Relaxed structures from a DFT study of these cases:
- a 2-atom Ti cluster on bare RuAl(110)
- a single Ti adatom on bare RuAl(110)
- a 3-atom Ti cluster on bare RuAl(110)
- a 4-atom Ti cluster on bare RuAl(110)
- a 5-atom Ti cluster on bare RuAl(110)
- a 6-atom Ti cluster on bare RuAl(110)

They can include metastable forms and reference structures, such as a clean host or a free molecule. Learned potentials proposed many of the starting structures, and made any amorphous part.

A slab (Al32Ru32Ti), relaxed in PBEsol with the first 32 atoms held:
65
Lattice="11.9071 0 0 -5.9535 8.4196 0 0 0 24.8" pbc="T T F"
Al 1.488 0 2
Al 4.465 0 2
Al 7.442 0 2
Al 10.419 0 2
Ru 0 2.105 2
Ru 2.977 2.105 2
Ru 5.954 2.105 2
Ru 8.93 2.105 2
Al -1.488 4.21 2
Al 1.488 4.21 2
Al 4.465 4.21 2
Al 7.442 4.21 2
Ru -2.977 6.315 2
Ru 0 6.315 2
Ru 2.977 6.315 2
Ru 5.954 6.315 2
Ru 0 0 4.105
Ru 2.977 0 4.105
Ru 5.954 0 4.105
Ru 8.93 0 4.105
Al -1.488 2.105 4.105
Al 1.488 2.105 4.105
Al 4.465 2.105 4.105
Al 7.442 2.105 4.105
Ru -2.977 4.21 4.105
Ru 0 4.21 4.105
Ru 2.977 4.21 4.105
Ru 5.954 4.21 4.105
Al -4.465 6.315 4.105
Al -1.488 6.315 4.105
Al 1.488 6.315 4.105
Al 4.465 6.315 4.105
Al 1.488 0 6.186
Al 7.442 0 6.186
Al 10.419 0.013 6.182
Ru 0.001 2.104 6.184
Ru 2.981 2.102 6.21
Ru 5.949 2.102 6.211
Ru 8.93 2.103 6.184
Al -1.488 4.21 6.208
Al 1.464 4.21 6.158
Al 4.465 4.21 6.169
Al 7.467 4.21 6.158
Ru -2.977 6.316 6.184
Ru 0 6.316 6.184
Ru 2.981 6.318 6.21
Ru 5.949 6.318 6.211
Al -1.488 8.407 6.182
Ru 0.001 0.042 8.264
Ru 8.929 0.043 8.264
Al 4.465 2.024 8.291
Al -1.488 2.144 8.301
Al 1.496 2.093 8.318
Al 7.435 2.093 8.318
Ru 0.037 4.21 8.275
Ru 2.984 4.21 8.298
Ru 5.946 4.21 8.298
Ru 8.894 4.21 8.275
Al -4.472 6.326 8.318
Al -1.488 6.276 8.301
Al 1.496 6.326 8.318
Al 4.465 6.396 8.291
Ru -2.978 8.377 8.263
Ru 0.001 8.377 8.264
Ti 4.468 4.21 9.985

A slab (Al32Ru32Ti, net moment 1.8 μB), relaxed in r2SCAN+rVV10 with the first 32 atoms held:
65
Lattice="11.9071 0 0 -5.9535 8.4196 0 0 0 24.8" pbc="T T F"
Al 1.488 0 2
Al 4.465 0 2
Al 7.442 0 2
Al 10.419 0 2
Ru 0 2.105 2
Ru 2.977 2.105 2
Ru 5.954 2.105 2
Ru 8.93 2.105 2
Al -1.488 4.21 2
Al 1.488 4.21 2
Al 4.465 4.21 2
Al 7.442 4.21 2
Ru -2.977 6.315 2
Ru 0 6.315 2
Ru 2.977 6.315 2
Ru 5.954 6.315 2
Ru 0 0 4.105
Ru 2.977 0 4.105
Ru 5.954 0 4.105
Ru 8.93 0 4.105
Al -1.488 2.105 4.105
Al 1.488 2.105 4.105
Al 4.465 2.105 4.105
Al 7.442 2.105 4.105
Ru -2.977 4.21 4.105
Ru 0 4.21 4.105
Ru 2.977 4.21 4.105
Ru 5.954 4.21 4.105
Al -4.465 6.315 4.105
Al -1.488 6.315 4.105
Al 1.488 6.315 4.105
Al 4.465 6.315 4.105
Al 1.488 0 6.194
Al 7.442 0 6.194
Al 10.419 0.015 6.189
Ru 0.001 2.103 6.187
Ru 2.981 2.102 6.212
Ru 5.949 2.102 6.212
Ru 8.93 2.103 6.187
Al -1.488 4.21 6.217
Al 1.46 4.21 6.163
Al 4.465 4.21 6.171
Al 7.471 4.21 6.163
Ru -2.978 6.317 6.187
Ru 0.001 6.317 6.187
Ru 2.981 6.318 6.212
Ru 5.949 6.318 6.213
Al -1.488 8.405 6.189
Ru 0 0.043 8.293
Ru 8.93 0.043 8.293
Al 4.465 2.028 8.274
Al -1.488 2.146 8.281
Al 1.494 2.094 8.297
Al 7.436 2.094 8.297
Ru 0.037 4.21 8.303
Ru 2.988 4.21 8.32
Ru 5.943 4.21 8.32
Ru 8.893 4.21 8.303
Al -4.471 6.326 8.297
Al -1.488 6.273 8.281
Al 1.494 6.326 8.297
Al 4.465 6.392 8.274
Ru -2.977 8.377 8.293
Ru 0 8.377 8.293
Ti 4.468 4.21 10.007

A slab (Al32Ru32Ti), relaxed in RPBE with the first 32 atoms held:
65
Lattice="11.9071 0 0 -5.9535 8.4196 0 0 0 24.8" pbc="T T F"
Al 1.488 0 2
Al 4.465 0 2
Al 7.442 0 2
Al 10.419 0 2
Ru 0 2.105 2
Ru 2.977 2.105 2
Ru 5.954 2.105 2
Ru 8.93 2.105 2
Al -1.488 4.21 2
Al 1.488 4.21 2
Al 4.465 4.21 2
Al 7.442 4.21 2
Ru -2.977 6.315 2
Ru 0 6.315 2
Ru 2.977 6.315 2
Ru 5.954 6.315 2
Ru 0 0 4.105
Ru 2.977 0 4.105
Ru 5.954 0 4.105
Ru 8.93 0 4.105
Al -1.488 2.105 4.105
Al 1.488 2.105 4.105
Al 4.465 2.105 4.105
Al 7.442 2.105 4.105
Ru -2.977 4.21 4.105
Ru 0 4.21 4.105
Ru 2.977 4.21 4.105
Ru 5.954 4.21 4.105
Al -4.465 6.315 4.105
Al -1.488 6.315 4.105
Al 1.488 6.315 4.105
Al 4.465 6.315 4.105
Al 1.488 0 6.245
Al 7.442 0 6.245
Al 10.419 0.011 6.241
Ru 0 2.102 6.235
Ru 8.93 2.102 6.235
Al 1.464 4.21 6.215
Al 4.465 4.21 6.234
Al 7.467 4.21 6.215
Ru -2.977 6.318 6.235
Ru 0 6.318 6.235
Al -1.488 8.409 6.241
Ru 2.98 2.105 6.263
Ru 5.95 2.106 6.263
Al -1.488 4.21 6.267
Ru 2.98 6.314 6.263
Ru 5.95 6.314 6.263
Ru 0 0.037 8.385
Ru 8.931 0.037 8.385
Al 4.465 2.038 8.389
Al -1.488 2.14 8.398
Al 1.493 2.093 8.418
Al 7.438 2.093 8.418
Ru 0.034 4.21 8.395
Ru 2.981 4.21 8.435
Ru 5.95 4.21 8.435
Ru 8.897 4.21 8.395
Al -4.469 6.327 8.419
Al -1.488 6.279 8.398
Al 1.493 6.327 8.418
Al 4.465 6.382 8.389
Ru -2.976 8.383 8.385
Ru -0.001 8.383 8.385
Ti 4.468 4.21 10.161

A slab (Al32Ru32Ti2), relaxed in PBEsol with the first 32 atoms held:
66
Lattice="11.9071 0 0 -5.9535 8.4196 0 0 0 24.8" pbc="T T F"
Al 1.488 0 2
Al 4.465 0 2
Al 7.442 0 2
Al 10.419 0 2
Ru 0 2.105 2
Ru 2.977 2.105 2
Ru 5.954 2.105 2
Ru 8.93 2.105 2
Al -1.488 4.21 2
Al 1.488 4.21 2
Al 4.465 4.21 2
Al 7.442 4.21 2
Ru -2.977 6.315 2
Ru 0 6.315 2
Ru 2.977 6.315 2
Ru 5.954 6.315 2
Ru 0 0 4.105
Ru 2.977 0 4.105
Ru 5.954 0 4.105
Ru 8.93 0 4.105
Al -1.488 2.105 4.105
Al 1.488 2.105 4.105
Al 4.465 2.105 4.105
Al 7.442 2.105 4.105
Ru -2.977 4.21 4.105
Ru 0 4.21 4.105
Ru 2.977 4.21 4.105
Ru 5.954 4.21 4.105
Al -4.465 6.315 4.105
Al -1.488 6.315 4.105
Al 1.488 6.315 4.105
Al 4.465 6.315 4.105
Al 4.468 0 6.139
Al 7.439 0 6.139
Al 1.447 0 6.157
Al 10.461 0 6.157
Ru 0 2.112 6.18
Ru 2.979 2.099 6.221
Ru 5.954 2.098 6.231
Ru 8.928 2.099 6.221
Al -1.491 4.203 6.183
Al 1.491 4.203 6.183
Al 4.463 4.217 6.183
Al 7.444 4.217 6.183
Ru -2.975 6.321 6.221
Ru 0 6.322 6.231
Ru 2.975 6.32 6.221
Ru 5.954 6.308 6.18
Ru 0 0 8.287
Ru 2.988 0 8.277
Ru 8.919 0 8.277
Al -1.481 2.096 8.33
Al 1.482 2.097 8.33
Al 4.475 2.198 8.307
Al 7.432 2.198 8.307
Ru 0 4.148 8.261
Ru -2.977 4.21 8.27
Ru 2.977 4.21 8.271
Ru 5.953 4.272 8.261
Al -1.478 6.221 8.307
Al 1.478 6.221 8.307
Al -4.472 6.323 8.33
Al 4.472 6.323 8.33
Ru 5.954 0 8.384
Ti 4.256 0 10.028
Ti 7.651 0.001 10.028

A slab (Al32Ru32Ti2, net moment 2.5 μB), relaxed in r2SCAN+rVV10 with the first 32 atoms held:
66
Lattice="11.9071 0 0 -5.9535 8.4196 0 0 0 24.8" pbc="T T F"
Al 1.488 0 2
Al 4.465 0 2
Al 7.442 0 2
Al 10.419 0 2
Ru 0 2.105 2
Ru 2.977 2.105 2
Ru 5.954 2.105 2
Ru 8.93 2.105 2
Al -1.488 4.21 2
Al 1.488 4.21 2
Al 4.465 4.21 2
Al 7.442 4.21 2
Ru -2.977 6.315 2
Ru 0 6.315 2
Ru 2.977 6.315 2
Ru 5.954 6.315 2
Ru 0 0 4.105
Ru 2.977 0 4.105
Ru 5.954 0 4.105
Ru 8.93 0 4.105
Al -1.488 2.105 4.105
Al 1.488 2.105 4.105
Al 4.465 2.105 4.105
Al 7.442 2.105 4.105
Ru -2.977 4.21 4.105
Ru 0 4.21 4.105
Ru 2.977 4.21 4.105
Ru 5.954 4.21 4.105
Al -4.465 6.315 4.105
Al -1.488 6.315 4.105
Al 1.488 6.315 4.105
Al 4.465 6.315 4.105
Al 4.47 0 6.137
Al 7.437 0 6.137
Al 1.442 0 6.159
Al 10.466 0 6.159
Ru 0 2.113 6.183
Ru 2.979 2.099 6.223
Ru 5.954 2.098 6.232
Ru 8.928 2.099 6.223
Al -1.491 4.201 6.192
Al 1.491 4.201 6.192
Al 4.463 4.219 6.192
Al 7.444 4.219 6.192
Ru -2.974 6.321 6.223
Ru 0 6.322 6.232
Ru 2.974 6.321 6.223
Ru 5.954 6.306 6.182
Ru 0 0 8.313
Ru 2.994 0 8.292
Ru 8.913 0 8.292
Al -1.479 2.096 8.31
Al 1.48 2.096 8.31
Al 4.475 2.197 8.29
Al 7.432 2.197 8.29
Ru 0 4.148 8.29
Ru -2.977 4.21 8.302
Ru 2.977 4.21 8.302
Ru 5.954 4.272 8.29
Al -1.478 6.223 8.29
Al 1.478 6.223 8.291
Al 4.474 6.324 8.31
Al 7.433 6.324 8.31
Ru 5.954 0 8.42
Ti 4.235 0 10.05
Ti 7.671 0 10.05

A slab (Al32Ru32Ti2), relaxed in RPBE with the first 32 atoms held:
66
Lattice="11.9071 0 0 -5.9535 8.4196 0 0 0 24.8" pbc="T T F"
Al 1.488 0 2
Al 4.465 0 2
Al 7.442 0 2
Al 10.419 0 2
Ru 0 2.105 2
Ru 2.977 2.105 2
Ru 5.954 2.105 2
Ru 8.93 2.105 2
Al -1.488 4.21 2
Al 1.488 4.21 2
Al 4.465 4.21 2
Al 7.442 4.21 2
Ru -2.977 6.315 2
Ru 0 6.315 2
Ru 2.977 6.315 2
Ru 5.954 6.315 2
Ru 0 0 4.105
Ru 2.977 0 4.105
Ru 5.954 0 4.105
Ru 8.93 0 4.105
Al -1.488 2.105 4.105
Al 1.488 2.105 4.105
Al 4.465 2.105 4.105
Al 7.442 2.105 4.105
Ru -2.977 4.21 4.105
Ru 0 4.21 4.105
Ru 2.977 4.21 4.105
Ru 5.954 4.21 4.105
Al -4.465 6.315 4.105
Al -1.488 6.315 4.105
Al 1.488 6.315 4.105
Al 4.465 6.315 4.105
Al 1.447 0 6.21
Al 4.467 0 6.194
Al 7.44 0 6.195
Al 10.46 0 6.21
Ru 0 2.115 6.231
Al -1.491 4.205 6.242
Al 1.491 4.205 6.242
Al 4.463 4.215 6.242
Al 7.444 4.215 6.243
Ru 5.954 6.305 6.231
Ru 2.978 2.098 6.274
Ru 5.954 2.094 6.286
Ru 8.929 2.098 6.274
Ru -2.975 6.322 6.273
Ru 0 6.326 6.286
Ru 2.975 6.322 6.274
Ru 0 0 8.403
Ru 2.984 0.001 8.403
Ru 8.923 0 8.403
Al -1.479 2.1 8.432
Al 1.48 2.1 8.432
Al 4.473 2.186 8.409
Al 7.434 2.186 8.409
Ru -2.977 4.21 8.392
Ru 0 4.157 8.38
Ru 2.977 4.21 8.392
Ru 5.954 4.264 8.38
Al -1.481 6.234 8.409
Al 1.481 6.234 8.409
Al 4.474 6.321 8.432
Al 7.433 6.321 8.431
Ru 5.954 0 8.541
Ti 4.23 0.001 10.205
Ti 7.678 -0.001 10.205

A slab (Al32Ru32Ti3), relaxed in PBEsol with the first 32 atoms held:
67
Lattice="11.9071 0 0 -5.9535 8.4196 0 0 0 24.8" pbc="T T F"
Al 1.488 0 2
Al 4.465 0 2
Al 7.442 0 2
Al 10.419 0 2
Ru 0 2.105 2
Ru 2.977 2.105 2
Ru 5.954 2.105 2
Ru 8.93 2.105 2
Al -1.488 4.21 2
Al 1.488 4.21 2
Al 4.465 4.21 2
Al 7.442 4.21 2
Ru -2.977 6.315 2
Ru 0 6.315 2
Ru 2.977 6.315 2
Ru 5.954 6.315 2
Ru 0 0 4.105
Ru 2.977 0 4.105
Ru 5.954 0 4.105
Ru 8.93 0 4.105
Al -1.488 2.105 4.105
Al 1.488 2.105 4.105
Al 4.465 2.105 4.105
Al 7.442 2.105 4.105
Ru -2.977 4.21 4.105
Ru 0 4.21 4.105
Ru 2.977 4.21 4.105
Ru 5.954 4.21 4.105
Al -4.465 6.315 4.105
Al -1.488 6.315 4.105
Al 1.488 6.315 4.105
Al 4.465 6.315 4.105
Al 1.488 0 6.089
Al 4.458 0 6.129
Al 7.442 0 6.133
Al 10.426 0 6.129
Ru 0 2.098 6.221
Ru 2.977 2.098 6.221
Ru 5.953 2.088 6.24
Ru 8.931 2.088 6.24
Al -1.488 4.21 6.184
Al 1.489 4.205 6.183
Al 4.465 4.21 6.184
Al 7.442 4.215 6.183
Ru -2.977 6.322 6.221
Ru -0.001 6.332 6.24
Ru 2.978 6.332 6.24
Ru 5.954 6.322 6.221
Ru 0.023 0 8.279
Ru 2.954 0 8.278
Al -1.487 2.192 8.314
Al 4.464 2.192 8.314
Al 7.442 2.196 8.317
Ru -2.988 4.232 8.274
Ru 0.011 4.188 8.274
Ru 2.966 4.187 8.274
Ru 5.965 4.232 8.274
Al -1.49 6.227 8.314
Al 1.489 6.224 8.317
Al 4.466 6.228 8.314
Ru 5.932 0 8.372
Ru 8.952 0 8.372
Al 1.489 2.126 8.359
Al 7.442 6.293 8.359
Ti 4.192 -0.001 10.025
Ti 10.692 0.001 10.025
Ti 7.442 0 10.077

A slab (Al32Ru32Ti3, net moment 2 μB), relaxed in r2SCAN+rVV10 with the first 32 atoms held:
67
Lattice="11.9071 0 0 -5.9535 8.4196 0 0 0 24.8" pbc="T T F"
Al 1.488 0 2
Al 4.465 0 2
Al 7.442 0 2
Al 10.419 0 2
Ru 0 2.105 2
Ru 2.977 2.105 2
Ru 5.954 2.105 2
Ru 8.93 2.105 2
Al -1.488 4.21 2
Al 1.488 4.21 2
Al 4.465 4.21 2
Al 7.442 4.21 2
Ru -2.977 6.315 2
Ru 0 6.315 2
Ru 2.977 6.315 2
Ru 5.954 6.315 2
Ru 0 0 4.105
Ru 2.977 0 4.105
Ru 5.954 0 4.105
Ru 8.93 0 4.105
Al -1.488 2.105 4.105
Al 1.488 2.105 4.105
Al 4.465 2.105 4.105
Al 7.442 2.105 4.105
Ru -2.977 4.21 4.105
Ru 0 4.21 4.105
Ru 2.977 4.21 4.105
Ru 5.954 4.21 4.105
Al -4.465 6.315 4.105
Al -1.488 6.315 4.105
Al 1.488 6.315 4.105
Al 4.465 6.315 4.105
Al 1.488 0 6.085
Al 4.459 0 6.128
Al 7.442 0 6.136
Al 10.425 0 6.128
Ru 0 2.1 6.223
Ru 2.977 2.1 6.223
Ru 5.953 2.089 6.24
Ru 8.931 2.089 6.24
Al -1.488 4.21 6.194
Al 1.489 4.205 6.194
Al 4.465 4.21 6.194
Al 7.442 4.215 6.194
Ru -2.976 6.32 6.223
Ru -0.001 6.331 6.24
Ru 2.978 6.331 6.24
Ru 5.953 6.32 6.223
Ru 0.023 0 8.294
Ru 2.954 0 8.294
Al 1.489 2.131 8.342
Al -1.486 2.191 8.298
Al 4.463 2.191 8.298
Al 7.442 2.186 8.302
Ru -2.987 4.229 8.303
Ru 0.01 4.191 8.303
Ru 2.967 4.191 8.303
Ru 5.964 4.229 8.303
Al -1.49 6.229 8.298
Al 1.489 6.233 8.302
Al 4.467 6.229 8.298
Al 7.442 6.288 8.342
Ru 5.925 0 8.399
Ru 8.959 0 8.399
Ti 4.164 0 10.046
Ti 10.72 0 10.046
Ti 7.442 0 10.12

A slab (Al32Ru32Ti3), relaxed in RPBE with the first 32 atoms held:
67
Lattice="11.9071 0 0 -5.9535 8.4196 0 0 0 24.8" pbc="T T F"
Al 1.488 0 2
Al 4.465 0 2
Al 7.442 0 2
Al 10.419 0 2
Ru 0 2.105 2
Ru 2.977 2.105 2
Ru 5.954 2.105 2
Ru 8.93 2.105 2
Al -1.488 4.21 2
Al 1.488 4.21 2
Al 4.465 4.21 2
Al 7.442 4.21 2
Ru -2.977 6.315 2
Ru 0 6.315 2
Ru 2.977 6.315 2
Ru 5.954 6.315 2
Ru 0 0 4.105
Ru 2.977 0 4.105
Ru 5.954 0 4.105
Ru 8.93 0 4.105
Al -1.488 2.105 4.105
Al 1.488 2.105 4.105
Al 4.465 2.105 4.105
Al 7.442 2.105 4.105
Ru -2.977 4.21 4.105
Ru 0 4.21 4.105
Ru 2.977 4.21 4.105
Ru 5.954 4.21 4.105
Al -4.465 6.315 4.105
Al -1.488 6.315 4.105
Al 1.488 6.315 4.105
Al 4.465 6.315 4.105
Al 1.488 0 6.137
Al 4.457 0 6.185
Al 7.442 0 6.19
Al 10.426 0 6.185
Al -1.488 4.21 6.242
Al 1.489 4.207 6.242
Al 4.465 4.21 6.242
Al 7.442 4.213 6.242
Ru 0.001 2.099 6.274
Ru 2.976 2.099 6.274
Ru 5.953 2.087 6.293
Ru 8.931 2.087 6.293
Ru -2.977 6.321 6.274
Ru -0.001 6.333 6.293
Ru 2.978 6.333 6.293
Ru 5.954 6.321 6.274
Ru 0.025 0 8.404
Ru 2.952 0 8.404
Al -1.484 2.181 8.413
Al 4.461 2.181 8.413
Al 7.442 2.185 8.417
Ru -2.984 4.228 8.392
Ru 0.007 4.192 8.392
Ru 2.97 4.192 8.392
Ru 5.961 4.228 8.392
Al -1.492 6.239 8.413
Al 1.488 6.234 8.418
Al 4.469 6.239 8.413
Ru 5.933 0 8.521
Ru 8.951 0 8.521
Al 1.488 2.13 8.467
Al 7.442 6.29 8.467
Ti 4.161 0 10.205
Ti 10.723 0 10.205
Ti 7.442 0 10.269

A slab (Al32Ru32Ti4, net moment 3.5 μB), relaxed in PBEsol with the first 32 atoms held:
68
Lattice="11.9071 0 0 -5.9535 8.4196 0 0 0 24.8" pbc="T T F"
Al 1.488 0 2
Al 4.465 0 2
Al 7.442 0 2
Al 10.419 0 2
Ru 0 2.105 2
Ru 2.977 2.105 2
Ru 5.954 2.105 2
Ru 8.93 2.105 2
Al -1.488 4.21 2
Al 1.488 4.21 2
Al 4.465 4.21 2
Al 7.442 4.21 2
Ru -2.977 6.315 2
Ru 0 6.315 2
Ru 2.977 6.315 2
Ru 5.954 6.315 2
Ru 0 0 4.105
Ru 2.977 0 4.105
Ru 5.954 0 4.105
Ru 8.93 0 4.105
Al -1.488 2.105 4.105
Al 1.488 2.105 4.105
Al 4.465 2.105 4.105
Al 7.442 2.105 4.105
Ru -2.977 4.21 4.105
Ru 0 4.21 4.105
Ru 2.977 4.21 4.105
Ru 5.954 4.21 4.105
Al -4.465 6.315 4.105
Al -1.488 6.315 4.105
Al 1.488 6.315 4.105
Al 4.465 6.315 4.105
Al 1.508 0.003 6.183
Al 10.398 0.002 6.185
Ru 0 2.112 6.212
Ru 3.009 2.105 6.172
Ru 5.953 2.1 6.181
Ru 8.898 2.106 6.173
Al -1.512 4.21 6.156
Al 1.512 4.21 6.156
Al 4.491 4.218 6.176
Al 7.416 4.217 6.176
Ru -2.976 6.322 6.219
Ru 0 6.299 6.238
Ru 2.975 6.322 6.221
Ru 5.955 6.323 6.212
Al -1.482 8.415 6.196
Al 1.483 8.416 6.198
Al 1.608 2.069 8.181
Al 10.301 2.071 8.182
Ru 0 0.045 8.34
Ru 5.952 0.039 8.277
Al 4.468 2.114 8.321
Al 7.437 2.113 8.32
Ru -2.994 4.236 8.304
Ru 0.001 4.154 8.33
Ru 2.992 4.235 8.304
Ru 5.954 4.203 8.281
Al -1.478 6.349 8.33
Al 1.478 6.351 8.331
Ru -2.968 8.395 8.293
Ru 2.969 8.398 8.298
Al 4.485 6.322 8.367
Al 7.422 6.321 8.37
Ti 1.53 3.947 10.137
Ti -1.527 3.956 10.137
Ti 0.003 1.378 10.203
Ti -0.005 3.073 12.254

A slab (Al32Ru32Ti4), relaxed in PBEsol with the first 32 atoms held:
68
Lattice="11.9071 0 0 -5.9535 8.4196 0 0 0 24.8" pbc="T T F"
Al 1.488 0 2
Al 4.465 0 2
Al 7.442 0 2
Al 10.419 0 2
Ru 0 2.105 2
Ru 2.977 2.105 2
Ru 5.954 2.105 2
Ru 8.93 2.105 2
Al -1.488 4.21 2
Al 1.488 4.21 2
Al 4.465 4.21 2
Al 7.442 4.21 2
Ru -2.977 6.315 2
Ru 0 6.315 2
Ru 2.977 6.315 2
Ru 5.954 6.315 2
Ru 0 0 4.105
Ru 2.977 0 4.105
Ru 5.954 0 4.105
Ru 8.93 0 4.105
Al -1.488 2.105 4.105
Al 1.488 2.105 4.105
Al 4.465 2.105 4.105
Al 7.442 2.105 4.105
Ru -2.977 4.21 4.105
Ru 0 4.21 4.105
Ru 2.977 4.21 4.105
Ru 5.954 4.21 4.105
Al -4.465 6.315 4.105
Al -1.488 6.315 4.105
Al 1.488 6.315 4.105
Al 4.465 6.315 4.105
Al -1.491 4.221 6.105
Al 1.467 4.21 6.142
Al 4.476 4.217 6.136
Al 1.461 0.015 6.178
Al 4.495 0.008 6.181
Ru -0.04 2.117 6.172
Ru 2.984 2.124 6.231
Ru 5.989 2.128 6.2
Ru 8.929 2.111 6.211
Al 7.455 4.22 6.15
Ru 0.001 6.315 6.228
Ru 2.974 6.291 6.245
Ru 5.96 6.309 6.247
Al 1.494 8.412 6.198
Al 4.46 8.414 6.199
Ru -2.977 6.316 6.252
Al 1.349 2.082 8.155
Al 4.596 2.058 8.206
Ru 8.941 0.005 8.287
Ru 11.891 0.01 8.311
Al 7.453 2.022 8.297
Al 10.412 2.083 8.336
Ru -2.947 4.204 8.31
Ru -0.049 4.243 8.316
Al -4.457 6.41 8.345
Al 1.493 6.361 8.335
Al 4.457 6.371 8.323
Ru 0.007 8.381 8.304
Ru 2.977 0.091 8.361
Ru 2.963 4.155 8.37
Ru 5.997 4.233 8.398
Al -1.503 6.358 8.4
Ti 7.702 4.204 10.046
Ti 2.915 1.302 10.142
Ti 4.414 3.945 10.132
Ti 1.298 3.967 10.06

A slab (Al32Ru32Ti4, net moment 0.8 μB), relaxed in PBEsol with the first 32 atoms held:
68
Lattice="11.9071 0 0 -5.9535 8.4196 0 0 0 24.8" pbc="T T F"
Al 1.488 0 2
Al 4.465 0 2
Al 7.442 0 2
Al 10.419 0 2
Ru 0 2.105 2
Ru 2.977 2.105 2
Ru 5.954 2.105 2
Ru 8.93 2.105 2
Al -1.488 4.21 2
Al 1.488 4.21 2
Al 4.465 4.21 2
Al 7.442 4.21 2
Ru -2.977 6.315 2
Ru 0 6.315 2
Ru 2.977 6.315 2
Ru 5.954 6.315 2
Ru 0 0 4.105
Ru 2.977 0 4.105
Ru 5.954 0 4.105
Ru 8.93 0 4.105
Al -1.488 2.105 4.105
Al 1.488 2.105 4.105
Al 4.465 2.105 4.105
Al 7.442 2.105 4.105
Ru -2.977 4.21 4.105
Ru 0 4.21 4.105
Ru 2.977 4.21 4.105
Ru 5.954 4.21 4.105
Al -4.465 6.315 4.105
Al -1.488 6.315 4.105
Al 1.488 6.315 4.105
Al 4.465 6.315 4.105
Al 1.426 4.212 6.133
Al 4.456 0.003 6.159
Ru 0 2.1 6.176
Ru 2.949 2.107 6.207
Ru 5.962 2.107 6.225
Ru 8.961 2.101 6.168
Al -1.482 4.211 6.215
Al 4.49 4.213 6.177
Al 7.453 4.218 6.199
Ru -2.973 6.313 6.226
Ru -0.007 6.34 6.225
Ru 2.981 6.31 6.245
Ru 5.96 6.304 6.214
Al -4.491 8.413 6.184
Al 1.493 8.415 6.157
Al 4.511 8.415 6.155
Al 4.397 2.119 8.177
Al 7.579 2.127 8.164
Ru 2.88 4.211 8.249
Ru 11.886 0.007 8.293
Al 1.471 2.047 8.342
Al -1.469 2.133 8.311
Ru -2.991 4.234 8.307
Ru 0.021 4.169 8.287
Al -1.463 6.248 8.325
Al 1.451 6.296 8.317
Al 4.487 6.315 8.346
Ru -2.964 8.376 8.345
Ru 3.03 8.411 8.286
Ru 5.958 0.035 8.408
Al 7.402 6.308 8.37
Ru 5.934 4.142 8.509
Ti 7.647 0.136 10.063
Ti 4.279 0.335 10.131
Ti 3.91 3.979 10.114
Ti 6.131 2.559 10.261

A slab (Al32Ru32Ti4, net moment 3.6 μB), relaxed in PBEsol with the first 32 atoms held:
68
Lattice="11.9071 0 0 -5.9535 8.4196 0 0 0 24.8" pbc="T T F"
Al 1.488 0 2
Al 4.465 0 2
Al 7.442 0 2
Al 10.419 0 2
Ru 0 2.105 2
Ru 2.977 2.105 2
Ru 5.954 2.105 2
Ru 8.93 2.105 2
Al -1.488 4.21 2
Al 1.488 4.21 2
Al 4.465 4.21 2
Al 7.442 4.21 2
Ru -2.977 6.315 2
Ru 0 6.315 2
Ru 2.977 6.315 2
Ru 5.954 6.315 2
Ru 0 0 4.105
Ru 2.977 0 4.105
Ru 5.954 0 4.105
Ru 8.93 0 4.105
Al -1.488 2.105 4.105
Al 1.488 2.105 4.105
Al 4.465 2.105 4.105
Al 7.442 2.105 4.105
Ru -2.977 4.21 4.105
Ru 0 4.21 4.105
Ru 2.977 4.21 4.105
Ru 5.954 4.21 4.105
Al -4.465 6.315 4.105
Al -1.488 6.315 4.105
Al 1.488 6.315 4.105
Al 4.465 6.315 4.105
Al 7.419 0 6.157
Al 10.442 -0.001 6.157
Ru 0.033 2.104 6.172
Ru 2.977 2.109 6.177
Ru 5.92 2.104 6.171
Ru 8.931 2.1 6.214
Al -1.466 4.208 6.182
Al 1.494 4.213 6.197
Al 4.46 4.213 6.196
Al 7.42 4.207 6.183
Ru -2.977 6.307 6.211
Ru 0.002 6.308 6.219
Ru 2.977 6.329 6.238
Ru 5.952 6.308 6.219
Al -4.44 8.412 6.176
Al -1.514 8.411 6.176
Al -1.366 2.14 8.182
Al 7.319 2.139 8.178
Ru 2.976 0.005 8.281
Ru 8.93 0.057 8.33
Al 1.496 2.098 8.312
Al 4.458 2.096 8.311
Ru 0.01 4.232 8.296
Ru 2.978 4.172 8.275
Ru 5.944 4.23 8.297
Ru 8.93 4.164 8.339
Al 1.498 6.28 8.327
Al 4.457 6.28 8.326
Ru -5.934 8.395 8.305
Ru -0.019 8.393 8.304
Al -4.448 6.307 8.363
Al -1.506 6.307 8.363
Ti 7.404 0.26 10.134
Ti 10.455 0.254 10.133
Ti 8.922 2.867 10.192
Ti 8.933 1.136 12.234
